Simulation summary

| Compound | System | Method | Remark | log10 of the effective defect diffusivity in cm²/s at 100 °C, Fermi level at the conduction band minimum, including trapping at charge 0 | log10 of the effective defect diffusivity in cm²/s at 200 °C, Fermi level at the conduction band minimum, including trapping at charge 0 |
|---|---|---|---|---|---|
| V_O defect in amorphous InGaZnO4 | simulation cell of 168 atoms, sample ID 7 | HISS + transition-state theory with r2SCAN prefactors | a learned potential made the glass; not checked against measurements; corrected for the glass's own relaxation | -25.8 | -20.4 |